| Formula | Symmetry | System | Theory | Remark | a<sub>iso</sub>(⁶⁷Zn) [MHz] | Axial component (A∥ − A<sub>iso</sub>)/2 of the ⁶⁷Zn hyperfine tensor [MHz] |
|---|---|---|---|---|---|---|
| IGZO | P2/m | Vac<sub>Ga</sub>, Ga and Zn ordered in rows, charge 0, spin 1/2, about C1 symmetry, nucleus: Zn with 5 O at 1.95 to 2.24 Å, 2.94 Å from the atom with the most spin | PBEsol on HSE06 geometries | the state is in doubt; the isotropic part lacks core polarization | -6.91 | -0.75 |